Relaxed structures from a DFT study of interstitial O near the interface of Al2SiO5 on GaN(0001)

They can include metastable forms and reference structures, such as a clean host or a free molecule. Learned potentials proposed many of the starting structures, and made any amorphous part.

A periodic cell (Al30Ga75H4N75O77Si15), relaxed in r2SCAN:
276
Lattice="11.4785 0 0 -0.4415 11.47 0 0.5053 -0.5656 23.5528" pbc="T T T"
N 0.47 1.658 0.05
N 7.228 8.595 0.04
N 0.992 10.138 0.017
N 2.692 3.945 0.107
N 8.095 5.554 0.096
N 10.282 7.853 0.057
N 9.377 10.867 0.067
Ga 8.461 0.718 0.499
Ga 5.416 1.522 0.465
Ga 3.647 7.527 0.515
Ga 2.826 10.565 0.516
Ga 7.59 3.743 0.553
Ga 4.5 4.517 0.562
Ga 1.42 5.298 0.623
Ga 9.887 6.009 0.607
Ga 6.697 6.817 0.62
Ga 5.849 9.828 0.553
Ga 2.205 2.221 0.734
Ga 10.697 3.004 0.659
Ga 0.584 8.333 0.653
Ga 8.927 9.076 0.711
Ga -0.338 11.377 0.707
N 5.401 1.462 2.45
N 8.473 0.692 2.478
N 7.599 3.745 2.516
N 4.512 4.502 2.545
N 3.62 7.57 2.518
N 5.849 9.89 2.517
N 2.765 10.648 2.495
N 2.283 2.203 2.645
N 10.695 2.985 2.601
N 1.43 5.304 2.578
N 9.835 6.046 2.57
N 6.725 6.816 2.582
N 0.566 8.346 2.584
N 8.946 9.104 2.631
N -0.346 11.386 2.625
Ga 4.077 9.354 3.149
Ga 6.714 0.196 3.158
Ga 3.651 0.939 3.184
Ga 8.912 2.472 3.173
Ga 5.834 3.241 3.161
Ga 2.755 4.013 3.2
Ga 11.148 4.776 3.218
Ga 8.051 5.536 3.177
Ga 4.948 6.295 3.162
Ga 1.889 7.072 3.224
Ga 10.277 7.826 3.227
Ga 7.155 8.599 3.199
Ga 1.014 10.131 3.215
Ga 9.351 10.899 3.221
Ga 0.521 1.702 3.266
N 6.721 0.194 5.121
N 3.636 0.94 5.144
N 8.925 2.472 5.13
N 5.835 3.24 5.12
N 8.051 5.534 5.137
N 4.947 6.301 5.125
N 4.069 9.365 5.121
N 0.537 1.702 5.205
N 2.745 4.001 5.157
N 11.147 4.768 5.163
N 1.871 7.073 5.171
N 10.271 7.841 5.175
N 7.157 8.605 5.153
N 0.995 10.134 5.168
N 9.367 10.899 5.167
Ga 11.575 -0.085 5.83
Ga 8.483 0.698 5.79
Ga 5.395 1.465 5.775
Ga 2.314 2.219 5.807
Ga 10.687 2.987 5.792
Ga 7.6 3.747 5.764
Ga 4.513 4.522 5.77
Ga 1.434 5.284 5.795
Ga 9.82 6.048 5.776
Ga 6.709 6.81 5.761
Ga 3.645 7.581 5.786
Ga 0.56 8.355 5.819
Ga 8.925 9.109 5.793
Ga 5.827 9.878 5.778
Ga 2.759 10.63 5.813
N 8.496 0.698 7.741
N 5.382 1.473 7.723
N 10.695 2.988 7.742
N 7.601 3.744 7.719
N 4.504 4.523 7.723
N 1.436 5.288 7.743
N 9.831 6.05 7.719
N 6.704 6.809 7.714
N 3.645 7.578 7.734
N 8.929 9.105 7.747
N 5.824 9.882 7.735
N 11.566 -0.088 7.795
N 2.306 2.214 7.778
N 0.568 8.371 7.775
N 2.747 10.627 7.78
Ga 6.716 0.208 8.345
Ga 8.05 5.546 8.307
Ga 3.641 0.934 8.409
Ga 0.523 1.706 8.393
Ga 8.934 2.483 8.377
Ga 5.822 3.26 8.361
Ga 2.753 4.016 8.39
Ga 11.152 4.772 8.358
Ga 4.944 6.294 8.396
Ga 1.89 7.072 8.387
Ga 10.274 7.837 8.363
Ga 7.152 8.592 8.357
Ga 4.07 9.34 8.424
Ga 9.346 10.879 8.428
Ga 0.99 10.148 8.473
N 8.071 5.56 10.235
N 6.71 0.24 10.27
N 8.945 2.501 10.339
N 5.812 3.277 10.309
N 11.167 4.767 10.309
N 1.896 7.069 10.322
N 10.306 7.827 10.302
N 7.141 8.582 10.298
N 3.638 0.928 10.379
N 0.501 1.702 10.36
N 2.741 4.017 10.36
N 4.935 6.273 10.357
N 4.069 9.313 10.379
N 9.303 10.87 10.409
N 0.977 10.182 10.492
Ga 5.402 1.479 10.941
Ga 2.286 2.217 10.886
Ga 7.595 3.806 10.855
Ga 9.829 6.053 10.852
Ga 6.714 6.792 10.888
Ga 5.843 9.896 10.9
Ga 8.434 0.727 10.978
Ga 10.697 3.017 10.976
Ga 4.5 4.521 11.044
Ga 1.434 5.314 10.957
Ga 0.58 8.333 10.95
Ga 8.906 9.03 11.009
Ga 11.48 -0.054 11.054
Ga 3.639 7.537 11.114
Ga 2.815 10.606 11.116
H 9.013 8.669 12.489
O 6.016 10.361 12.61
O 7.562 3.849 12.703
O 9.79 5.689 12.699
O 6.835 6.428 12.677
O 5.45 1.831 12.802
O 2.233 2.103 12.75
O 0.955 8.192 12.763
O 11.073 0.388 12.908
O 8.338 1.109 12.85
O 11.102 3.17 12.882
O 4.162 4.18 12.914
O 1.19 5.471 12.857
O 3.566 7.101 12.894
O 3.315 10.474 12.882
Al 7.101 2.286 13.429
Al 0.612 1.787 13.511
Al 11.144 4.848 13.477
Al 8.186 5.45 13.502
Al 3.865 2.26 13.607
Al 2.15 6.677 13.795
Al 9.495 0.208 13.909
O 8.135 10.113 14.023
Si 6.448 10.098 14.102
Si 0.549 8.841 14.191
Al 6.351 7.065 14.285
Si 4.28 4.784 14.447
O 1.333 10.231 14.426
Si 2.873 10.82 14.378
O 10.492 8.918 14.484
O 8.128 7.059 14.613
O 5.935 8.67 14.632
O 3.456 0.919 14.66
O 5.566 5.615 14.848
O 8.739 4.495 14.874
Al 8.834 8.655 14.86
O 7.061 2.451 15.101
O 4.086 3.275 15.141
O 2.953 5.535 15.095
O 1.148 7.561 15.093
O 6.468 -0.26 15.165
O 0.771 1.703 15.183
O 11.201 5.246 15.251
O 9.696 0.779 15.494
O 3.548 10.286 15.836
Si 9.767 4.763 16.011
Al 0.093 6.756 16.446
O 8.63 9.256 16.432
Al 1.028 0.777 16.556
Si 6.626 2.437 16.6
Al 5.604 -0.358 16.656
Al 3.565 2.396 16.731
O 5.257 1.519 16.843
O 10.11 3.368 16.819
O 1.784 3.503 16.894
O 9.707 6.127 16.928
O 0.744 10.535 16.857
Al 9.461 1.416 17.04
Al 2.786 5.045 16.96
O 2.65 0.956 17.3
O 6.56 3.862 17.306
O 1.468 6.177 17.416
O 11.151 8.13 17.449
Al 2.646 10.626 17.384
O 7.719 1.578 17.53
Al 0.254 3.228 17.645
O 3.898 6.577 17.683
O 6.73 6.792 17.71
O 3.958 3.847 17.791
Si 8.148 9.711 17.849
O 6.53 10.135 17.776
O 11.312 1.385 17.863
Si 0.389 9.413 17.99
Al 8.449 6.736 18.222
O 2.028 9.049 18.2
O 4.199 10.798 18.218
O 9.356 -0.271 18.26
Al 2.425 7.314 18.449
Si 5.34 6.869 18.502
Al 5.488 4.023 18.663
O 8.446 8.445 18.829
O 11.353 4.091 19.102
Al 10.754 0.174 19.244
O 8.883 5.305 19.229
Al 5.424 10.023 19.204
O 11.263 10.225 19.216
O 9.196 2.535 19.307
O 4.947 8.27 19.253
Al 7.564 1.731 19.412
O 5.407 5.568 19.532
Si 9.797 4.065 19.605
O 6.152 2.754 19.732
O 7.113 0.102 20.011
O 2.052 6.956 20.051
O 10.718 0.909 20.909
O 5.363 9.975 21.05
O 10.172 3.769 21.235
O 1.793 -0.387 21.287
O 7.766 2.078 21.314
O 1.501 2.546 21.282
O 2.263 4.729 21.343
O 9.367 7.29 21.296
O 6.316 7.429 21.345
O 4.761 3.665 21.428
O 0.214 8.644 21.432
O 2.94 9.028 21.358
O 8.026 9.806 21.351
Si 6.396 3.143 21.497
O 7.042 4.623 21.46
Al 5.638 5.736 21.482
O 0.241 6.017 21.46
Si 2.414 6.347 21.494
O 4.041 6.639 21.497
Al 4.635 8.374 21.497
Si 6.753 10.768 21.471
Al 9.499 2.137 21.588
Al 0.477 4.23 21.563
H 3.414 0.252 21.666
Al 0.875 0.997 21.744
Al 7.888 8.084 21.685
Al 3.116 3.251 21.806
Si 10.849 7.308 21.848
Si 1.516 9.553 21.798
O 4.02 0.893 22.107
H 8.505 4.998 22.626
H 9.876 10.219 22.601
N 7.178 -0.338 23.237
N 6.331 2.719 23.354
N 2.311 6.528 23.371
N 4.083 0.456 23.541
N 9.481 1.928 23.461
N 11.696 4.161 23.509
N 5.488 5.7 23.525
N 4.637 8.736 23.47

A periodic cell (Al30Ga75H4N75O77Si15, charge +1, net moment 1 μB), relaxed in r2SCAN:
276
Lattice="11.4785 0 0 -0.4415 11.47 0 0.5053 -0.5656 23.5528" pbc="T T T"
N 3.586 0.92 0.024
N 7.243 8.61 0.017
N 1.009 10.112 0.017
N 0.46 1.682 0.082
N 2.691 3.969 0.063
N 8.07 5.549 0.075
N 10.287 7.835 0.051
N 9.395 10.872 0.076
Ga 8.464 0.73 0.516
Ga 5.392 1.483 0.512
Ga 3.646 7.522 0.531
Ga 5.851 9.835 0.547
Ga 7.56 3.731 0.556
Ga 4.506 4.506 0.585
Ga 1.408 5.281 0.63
Ga 9.868 5.99 0.618
Ga 6.7 6.827 0.616
Ga 2.845 10.556 0.592
Ga 2.247 2.202 0.692
Ga 10.67 3.023 0.665
Ga 0.585 8.297 0.666
Ga 8.936 9.08 0.721
Ga -0.338 11.4 0.738
N 8.476 0.683 2.486
N 5.398 1.436 2.481
N 7.595 3.735 2.516
N 4.508 4.493 2.546
N 3.618 7.556 2.515
N 5.843 9.872 2.508
N 2.761 10.608 2.535
N 2.295 2.189 2.609
N 10.687 2.981 2.6
N 1.426 5.29 2.573
N 9.826 6.034 2.566
N 6.723 6.807 2.568
N 0.565 8.326 2.581
N 8.95 9.094 2.63
N -0.337 11.371 2.636
Ga 6.717 0.177 3.171
Ga 3.645 0.92 3.199
Ga 8.907 2.466 3.186
Ga 5.831 3.223 3.169
Ga 2.752 3.994 3.202
Ga 11.143 4.766 3.227
Ga 8.043 5.521 3.184
Ga 4.949 6.282 3.171
Ga 1.89 7.053 3.234
Ga 10.273 7.809 3.236
Ga 7.156 8.587 3.202
Ga 4.084 9.331 3.179
Ga 1.01 10.106 3.241
Ga 9.352 10.89 3.232
Ga 0.531 1.702 3.256
N 6.722 0.174 5.127
N 8.924 2.459 5.134
N 5.833 3.225 5.121
N 8.049 5.52 5.137
N 4.948 6.285 5.125
N 7.159 8.588 5.149
N 4.074 9.344 5.135
N 3.631 0.923 5.15
N 0.539 1.69 5.194
N 2.744 3.984 5.153
N 11.146 4.755 5.163
N 1.872 7.056 5.173
N 10.271 7.823 5.175
N 0.992 10.113 5.179
N 9.368 10.884 5.17
Ga 11.577 -0.096 5.834
Ga 8.484 0.683 5.797
Ga 5.394 1.448 5.778
Ga 2.313 2.204 5.815
Ga 10.688 2.972 5.795
Ga 7.598 3.733 5.771
Ga 4.512 4.505 5.775
Ga 1.434 5.266 5.803
Ga 9.818 6.031 5.783
Ga 6.709 6.795 5.769
Ga 3.646 7.56 5.799
Ga 0.559 8.334 5.832
Ga 8.927 9.093 5.799
Ga 5.832 9.859 5.79
Ga 2.759 10.611 5.823
N 8.498 0.68 7.743
N 5.383 1.456 7.722
N 10.697 2.971 7.74
N 7.601 3.728 7.721
N 4.503 4.506 7.724
N 1.436 5.27 7.745
N 9.831 6.032 7.722
N 6.704 6.791 7.717
N 3.645 7.555 7.74
N 8.932 9.086 7.748
N 5.828 9.861 7.74
N 11.568 -0.104 7.794
N 2.305 2.198 7.779
N 0.57 8.349 7.78
N 2.749 10.607 7.783
Ga 6.716 0.19 8.345
Ga 8.052 5.528 8.314
Ga 3.642 0.917 8.408
Ga 0.523 1.69 8.397
Ga 8.935 2.467 8.378
Ga 5.822 3.242 8.364
Ga 2.753 4 8.396
Ga 11.152 4.754 8.365
Ga 4.945 6.275 8.405
Ga 1.891 7.051 8.399
Ga 10.275 7.817 8.369
Ga 7.157 8.572 8.363
Ga 4.072 9.318 8.426
Ga 9.349 10.86 8.428
Ga 0.99 10.129 8.475
N 8.074 5.542 10.239
N 6.71 0.219 10.267
N 8.946 2.482 10.338
N 5.813 3.259 10.311
N 11.167 4.748 10.315
N 1.898 7.046 10.332
N 10.308 7.805 10.305
N 7.147 8.56 10.301
N 3.639 0.91 10.375
N 0.501 1.685 10.36
N 2.741 3.999 10.364
N 4.938 6.254 10.363
N 4.071 9.289 10.376
N 9.31 10.849 10.407
N 0.978 10.159 10.49
Ga 5.403 1.459 10.936
Ga 2.287 2.198 10.883
Ga 7.597 3.788 10.855
Ga 9.831 6.033 10.861
Ga 6.718 6.772 10.894
Ga 5.845 9.874 10.89
Ga 8.439 0.704 10.964
Ga 10.696 2.999 10.981
Ga 4.5 4.502 11.049
Ga 1.432 5.291 10.97
Ga 0.582 8.312 10.954
Ga 8.911 9.01 11.011
Ga 11.487 -0.072 11.051
Ga 3.641 7.516 11.122
Ga 2.816 10.586 11.099
H 9.028 8.651 12.492
O 6.03 10.323 12.601
O 2.233 2.087 12.745
O 7.573 3.825 12.704
O 9.792 5.674 12.709
O 6.835 6.402 12.683
O 8.35 1.072 12.836
O 5.456 1.813 12.798
O 0.952 8.159 12.771
O 11.093 0.365 12.907
O 11.095 3.153 12.888
O 4.155 4.163 12.923
O 1.186 5.443 12.876
O 3.57 7.071 12.905
O 3.312 10.442 12.861
Al 7.115 2.253 13.407
Al 0.616 1.778 13.512
Al 11.135 4.827 13.5
Al 8.189 5.424 13.509
Al 3.865 2.242 13.594
Al 2.147 6.657 13.796
Al 9.514 0.173 13.884
O 8.156 10.078 14.027
Si 6.47 10.068 14.089
Si 0.552 8.816 14.195
Al 6.346 7.041 14.285
O 1.328 10.21 14.422
Si 2.869 10.797 14.35
Si 4.27 4.766 14.456
O 10.498 8.864 14.514
O 3.462 0.894 14.641
O 8.121 7.023 14.629
O 5.949 8.652 14.641
O 8.763 4.472 14.882
O 5.551 5.602 14.862
Al 8.834 8.617 14.871
O 6.505 -0.271 15.139
O 7.134 2.409 15.08
O 4.088 3.247 15.135
O 2.939 5.506 15.123
O 1.17 7.545 15.106
O 0.787 1.749 15.187
O 11.192 5.253 15.284
O 9.745 0.736 15.469
O 3.558 10.261 15.796
Si 9.758 4.761 16.044
Al 0.094 6.761 16.439
O 8.618 9.193 16.455
Al 5.631 -0.393 16.609
Al 1.062 0.856 16.574
Si 6.689 2.441 16.57
Al 3.667 2.377 16.726
O 5.327 1.516 16.824
O 10.087 3.381 16.894
O 0.751 10.598 16.858
Al 9.495 1.36 17.003
O 1.723 3.524 17.007
Al 2.746 5.024 16.972
O 9.684 6.118 16.972
O 6.615 3.886 17.236
O 2.696 0.984 17.287
Al 2.658 10.641 17.331
O 11.151 8.154 17.416
O 7.784 1.6 17.524
O 1.442 6.176 17.469
O 3.999 3.876 17.736
Al 11.683 3.253 17.752
O 3.873 6.625 17.75
O 6.684 6.793 17.77
O 6.52 10.099 17.776
O 11.293 1.396 17.9
Si 8.132 9.686 17.858
Si 0.385 9.442 17.951
O 2.023 9.054 18.15
O 4.227 10.803 18.13
Al 8.416 6.744 18.231
O 9.356 -0.292 18.252
Al 2.382 7.329 18.469
Al 5.548 4.057 18.595
Si 5.303 6.886 18.567
O 8.431 8.439 18.87
O 11.292 4.097 19.233
Al 5.397 10.085 19.23
O 11.263 10.207 19.209
Al 10.742 0.147 19.259
O 8.792 5.321 19.282
Al 7.516 1.7 19.367
O 4.968 8.284 19.384
O 9.113 2.559 19.486
O 6.171 2.779 19.64
O 5.364 5.552 19.577
Si 9.711 4.1 19.688
O 7.054 0.054 19.949
O 2.109 7.144 20.145
O 3.158 10.186 20.194
O 10.634 0.923 20.905
O 5.449 9.963 21.131
O 2.369 4.724 21.22
O 2.934 9.341 21.21
O 1.576 -0.341 21.344
O 1.39 2.586 21.302
O 10.067 3.834 21.32
O 9.403 7.253 21.281
O 6.436 7.406 21.332
O 8.105 9.875 21.344
O 7.627 1.891 21.357
O 4.588 2.546 21.42
O 0.323 6.015 21.439
O 0.211 8.615 21.419
Al 9.387 2.152 21.538
Si 6.218 2.875 21.518
Al 0.432 4.219 21.522
O 6.707 4.409 21.496
Al 5.688 5.802 21.508
Si 2.434 6.328 21.501
O 4.071 6.699 21.504
Al 4.835 8.337 21.477
Si 6.81 10.818 21.483
Al 7.98 8.143 21.667
Al 0.736 1.059 21.798
Al 3.042 3.197 21.773
Si 10.872 7.264 21.858
Si 1.325 9.663 21.867
H 4.066 0.396 22.557
H 8.548 4.987 22.607
H 9.874 10.245 22.609
N 7.197 -0.348 23.263
N 2.322 6.515 23.347
N 9.461 1.935 23.432
N 6.303 2.673 23.422
N 4.619 8.721 23.427
N 11.689 4.173 23.488
N 5.479 5.701 23.51

A periodic cell (Al30Ga75H4N75O77Si15), relaxed in r2SCAN:
276
Lattice="11.4785 0 0 -0.4415 11.47 0 0.5053 -0.5656 23.5528" pbc="T T T"
N 0.539 1.698 0.019
N 7.227 8.587 0.042
N 1.023 10.148 0.024
N 2.726 3.97 0.129
N 11.159 4.821 0.07
N 4.971 6.289 0.129
N 10.274 7.889 0.105
N 9.404 10.893 0.055
N 3.65 0.952 0.163
N 8.096 5.585 0.182
Ga 8.508 0.77 0.443
Ga 5.431 1.505 0.409
Ga 5.859 9.842 0.538
Ga 2.843 10.599 0.543
Ga 10.745 3.021 0.63
Ga 7.659 3.74 0.55
Ga 4.521 4.502 0.608
Ga 3.607 7.549 0.552
Ga 2.289 2.176 0.668
Ga 1.422 5.305 0.663
Ga 9.868 6.065 0.714
Ga 6.718 6.836 0.658
Ga 0.594 8.355 0.668
Ga 8.921 9.128 0.709
Ga -0.302 11.422 0.666
N 8.495 0.707 2.458
N 5.441 1.475 2.457
N 7.624 3.755 2.531
N 5.859 9.896 2.515
N 2.313 2.214 2.632
N 10.722 2.995 2.602
N 4.535 4.514 2.584
N 1.45 5.309 2.616
N 6.731 6.831 2.625
N 3.627 7.578 2.557
N 0.573 8.354 2.604
N 8.95 9.126 2.635
N 2.777 10.629 2.55
N -0.325 11.4 2.607
N 9.839 6.073 2.652
Ga 6.75 0.202 3.142
Ga 3.678 0.943 3.156
Ga 0.547 1.714 3.243
Ga 8.942 2.478 3.162
Ga 5.87 3.238 3.164
Ga 2.765 4.008 3.208
Ga 11.161 4.776 3.231
Ga 8.057 5.537 3.205
Ga 4.957 6.309 3.193
Ga 1.888 7.081 3.247
Ga 7.169 8.621 3.212
Ga 4.099 9.36 3.171
Ga 1.017 10.141 3.223
Ga 9.372 10.924 3.203
Ga 10.282 7.857 3.252
N 6.737 0.193 5.118
N 3.653 0.941 5.138
N 8.941 2.474 5.13
N 5.848 3.239 5.128
N 4.086 9.363 5.141
N 0.557 1.704 5.196
N 2.762 3.998 5.169
N 11.159 4.769 5.179
N 8.055 5.536 5.163
N 4.957 6.302 5.151
N 1.881 7.075 5.194
N 10.279 7.851 5.197
N 7.167 8.609 5.167
N 1.004 10.137 5.179
N 9.381 10.905 5.159
Ga 11.586 -0.08 5.825
Ga 8.5 0.701 5.786
Ga 5.408 1.46 5.772
Ga 2.33 2.21 5.807
Ga 10.704 2.983 5.789
Ga 7.617 3.742 5.771
Ga 4.527 4.518 5.783
Ga 1.446 5.28 5.803
Ga 9.832 6.05 5.779
Ga 6.72 6.814 5.781
Ga 3.654 7.582 5.805
Ga 0.569 8.36 5.83
Ga 8.935 9.121 5.8
Ga 5.84 9.882 5.79
Ga 2.77 10.633 5.811
N 8.508 0.689 7.74
N 5.395 1.465 7.723
N 10.708 2.975 7.741
N 7.61 3.733 7.725
N 4.515 4.514 7.735
N 9.839 6.04 7.723
N 6.712 6.803 7.731
N 3.656 7.572 7.75
N 5.832 9.874 7.747
N 11.575 -0.093 7.791
N 2.32 2.204 7.779
N 1.449 5.276 7.75
N 0.579 8.364 7.782
N 8.934 9.1 7.754
N 2.762 10.621 7.78
Ga 6.73 0.201 8.347
Ga 8.059 5.535 8.314
Ga 3.656 0.925 8.414
Ga 0.537 1.697 8.396
Ga 8.948 2.473 8.378
Ga 5.833 3.248 8.371
Ga 2.763 4.003 8.401
Ga 11.161 4.759 8.357
Ga 4.95 6.286 8.411
Ga 1.899 7.062 8.392
Ga 10.281 7.827 8.357
Ga 7.16 8.586 8.371
Ga 4.077 9.334 8.441
Ga 9.359 10.871 8.429
Ga 1.002 10.147 8.467
N 8.076 5.538 10.239
N 6.725 0.222 10.268
N 8.959 2.481 10.339
N 5.82 3.259 10.318
N 11.173 4.744 10.306
N 1.901 7.051 10.32
N 10.309 7.805 10.291
N 7.143 8.565 10.314
N 3.657 0.914 10.383
N 0.518 1.683 10.359
N 2.748 3.997 10.371
N 4.936 6.256 10.368
N 4.072 9.296 10.4
N 9.318 10.846 10.411
N 0.99 10.175 10.472
Ga 9.838 6.03 10.85
Ga 2.3 2.194 10.899
Ga 7.605 3.781 10.864
Ga 6.719 6.768 10.896
Ga 0.582 8.326 10.926
Ga 5.848 9.884 10.914
Ga 8.452 0.706 10.975
Ga 5.423 1.458 10.952
Ga 10.713 2.992 10.981
Ga 1.436 5.297 10.953
Ga 8.917 9.005 11.006
Ga 11.498 -0.074 11.053
Ga 4.506 4.501 11.06
Ga 3.633 7.514 11.131
Ga 2.816 10.595 11.126
H 9.023 8.591 12.474
O 5.992 10.392 12.615
O 7.576 3.796 12.712
O 9.792 5.634 12.688
O 6.814 6.35 12.672
O 0.946 8.233 12.716
O 8.378 1.068 12.842
O 5.492 1.792 12.817
O 2.267 2.029 12.764
O 1.176 5.438 12.844
O 11.111 0.34 12.906
O 11.128 3.118 12.884
O 4.165 4.131 12.924
O 3.552 7.046 12.906
O 3.284 10.527 12.901
Al 0.638 1.736 13.539
Al 7.149 2.234 13.453
Al 11.141 4.795 13.477
Al 8.192 5.403 13.497
Al 3.899 2.199 13.599
Al 2.168 6.568 13.821
Al 9.53 0.147 13.891
O 8.146 10.062 13.97
Si 6.46 10.057 14.086
Si 0.561 8.802 14.171
Al 6.351 7.012 14.277
Si 2.88 10.797 14.424
Si 4.287 4.72 14.466
O 10.498 8.904 14.457
O 1.371 10.155 14.509
O 8.133 7.01 14.575
O 5.918 8.621 14.554
O 3.528 0.9 14.739
Al 8.845 8.604 14.811
O 8.722 4.453 14.876
O 5.539 5.591 14.865
O 1.138 7.477 15.024
O 7.188 2.327 15.137
O 4.184 3.196 15.131
O 2.905 5.38 15.099
O 6.517 -0.348 15.203
O 0.845 1.659 15.197
O 11.176 5.191 15.238
O 9.724 0.715 15.472
O 3.581 10.251 15.863
Si 9.75 4.704 16.02
Al 11.538 6.712 16.384
O 8.473 9.137 16.375
Si 6.79 2.361 16.646
Al 1.121 1.008 16.722
Al 3.839 2.219 16.651
Al 5.2 11.004 16.686
O 5.441 1.405 16.893
O 10.042 3.336 16.869
O 9.678 6.098 16.901
Al 9.549 1.284 17.045
Al 2.637 4.876 16.987
O 0.783 10.693 16.954
O 1.524 3.47 17.115
O 11.123 8.198 17.192
O 2.786 0.992 17.349
O 6.566 3.801 17.28
O 1.408 6.149 17.379
Al 2.633 10.62 17.392
O 6.627 6.804 17.539
O 3.835 6.468 17.607
O 7.88 1.615 17.654
O 3.941 3.717 17.711
Si 8.113 9.648 17.81
O 6.5 10.107 17.824
Al 11.509 3.287 17.927
Si 0.377 9.401 17.88
O 11.257 1.384 17.982
Al 8.336 6.745 18.074
O 2.002 8.978 18.098
O 9.385 -0.39 18.165
O 4.175 10.736 18.242
Si 5.268 6.801 18.375
Al 2.401 7.255 18.385
Al 5.471 3.946 18.613
O 8.389 8.388 18.791
O 11.145 4.419 19.186
O 8.578 5.387 19.167
O 4.871 8.16 19.191
Al 5.343 9.869 19.185
O 11.202 10.006 19.183
Al 10.686 -0.066 19.328
O 5.393 5.522 19.433
O 9.277 2.697 19.513
Al 7.678 1.815 19.556
Si 9.61 4.332 19.741
O 6.199 2.803 19.795
O 2.122 6.832 19.995
O 7.272 0.187 20.116
O 10.534 0.595 20.922
H 3.224 1.113 20.946
O 5.397 9.94 20.992
O 2.657 1.869 21.133
O 1.681 -0.422 21.239
Al 5.574 5.702 21.31
O 9.39 7.229 21.324
O 2.915 8.986 21.325
O 8.02 9.688 21.331
O 7.875 2.236 21.398
O 11.64 2.632 21.389
O 9.853 4.259 21.369
O 2.104 4.582 21.375
O 6.246 7.394 21.353
Si 6.814 10.726 21.448
Al 9.769 2.26 21.48
O 4.865 3.854 21.473
O 7.069 4.76 21.53
Si 2.284 6.255 21.497
O 3.974 6.542 21.538
Al 4.586 8.347 21.544
O 0.199 8.678 21.471
Si 6.523 3.231 21.558
O 0.389 6.15 21.552
Al 0.937 1.092 21.657
Al 11.689 4.352 21.69
Al 7.869 7.989 21.677
Al 3.257 3.366 21.834
Si 1.518 9.585 21.795
Si 10.851 7.372 21.909
H 9.922 10.276 22.585
H 8.601 5.036 22.708
N 7.221 -0.357 23.215
N 9.537 1.973 23.444
N 6.358 2.754 23.376
N 2.31 6.513 23.411
N 4.63 8.732 23.483
